DFT results

formula; space group; theory; remark; formation energy from the elements [eV/atom]
SnAu₃Sb; P2/m; DFT (LDA); -; 0.06
CoRhRuTa; Pmmm; DFT (PBE); doubtful: it includes the strain energy of another functional's geometry; -0.30
ZrTiV4Si12; P2; DFT (PBE); doubtful: it includes the strain energy of another functional's geometry; -0.47
WTaS₃Se; P3m1; PBE+D3(BJ); -; -0.95
Y₄PTe₃; Pm-3m; DFT (PBEsol); -; -1.41
Ti₂PbBaO₆; P4/mmm; SCAN; doubtful: it includes the strain energy of another functional's geometry; -3.00
ZrV3Si8; C222; SevenNet-l3i5 (machine-learned potential); -; -0.46
Al₂InScN₄; Pm; DFT (PBEsol); -; -1.10